rev-vdW-DF2 predicts that Zr(C2H4)F3 adsorbed on Al-terminated D023-ZrAl3(110) has a shortest bond from adsorbate Zr to surface Al of 2.86 Å, a shortest bond from adsorbate Zr to surface Zr of 2.91 Å, a shortest bond from adsorbate C to surface Al of 2.06 Å, a shortest bond from adsorbate F to surface Al of 1.90 Å, a Zr-C bond length within the adsorbate of 2.51 Å and a C-C bond length within the adsorbate of 1.54 Å.